Computed values

Compound  Symmetry  Case  Functional  Remark  Result
TaCdAg  P4/nmm  -  PET-OMat-S (machine-learned potential)  without LO-TO splitting  highest zone-center phonon frequency 159 cm-1
TaRh2Zn  Pmmm  -  r2SCAN-L  -  density of states within about 0.2 eV of the Fermi level 0.534 states/eV per atom; mean Fermi velocity 4.546 10⁵ m/s
Mg<sub>5</sub>Ag  No. 155  -  LAK  -  density of states within about 0.2 eV of the Fermi level 0.271 states/eV per atom
Pd<sub>4</sub>PtAg<sub>4</sub>  No. 139  +2% axial strain in the [001] direction  HISS  -  volume 16.0 Å³/atom
Mg<sub>2</sub>CdZnTe<sub>4</sub>  No. 115  -  GGA-PBEsol  -  hole mass (harmonic mean over directions) 0.292 m_e; shear modulus (Hill average) 14.16 GPa; Young's modulus (Hill average) 38.03 GPa; elastic constant C11 63.67 GPa; elastic constant C12 22.52 GPa
MoAlN2  P3m1  -  GGA-PBEsol  without LO-TO splitting  highest zone-center phonon frequency 733 cm-1
Cu<sub>3</sub>Y<sub>3</sub>SeS<sub>5</sub>  No. 157  -  SOGGA  -  hole mass (harmonic mean over directions) 0.270 m_e
PtCu  No. 123  at the lattice parameters of PtPd  r²SCAN  -  density of states within about 0.2 eV of the Fermi level 0.915 states/eV per atom; mean Fermi velocity 3.990 10⁵ m/s; Drude plasma energy (mean over directions) 6.377 eV; Drude plasma energy (in the basal plane) 6.927 eV; Drude plasma energy (along c) 5.104 eV; resistivity times mean free path, ρλ (mean over directions) 8.096 10⁻¹⁶ Ω m²
CsRbAu<sub>2</sub>O<sub>4</sub>  No. 38  pressurized to 1 GPa  SevenNet-0 (machine-learned potential)  -  lowest optical phonon at the zone centre (negative if imaginary) 52.23 cm⁻¹
CsMg<sub>4</sub>Sb<sub>3</sub>  No. 123  pressurized to 2 GPa  BLYP  -  lowest optical phonon at the zone centre (negative if imaginary) 42.05 cm⁻¹
Sn<sub>7</sub>Ge<sub>4</sub>Si  No. 156  +1.6% (0001) biaxial strain  r²SCAN  -  strain normal to the (0001) plane -0.804 %
Ta3MoAu2  Amm2  -  GGA-PBEsol  -  transverse speed of sound in a polycrystal 1.956 km/s; elastic Debye temperature 255.9 K
Ga<sub>7</sub>PBi<sub>6</sub>  No. 119  -  r²SCAN  -  volume 30.1 Å³/atom
KAg<sub>3</sub>TiSe<sub>4</sub>  No. 215  -  GAM  -  volume 32.0 Å³/atom
monoclinic ordered Bi$_2$S$_{0.5}$Se$_{0.5}$Te$_2$  #8  -  mTASK  -  mean electron effective mass 0.20 m_e
SrBa₂TeS₂  Cm, monoclinic  -  GGA-PBEsol  -  longitudinal speed of sound in a polycrystal 3.930 km/s; transverse speed of sound in a polycrystal 2.239 km/s; elastic Debye temperature 230.7 K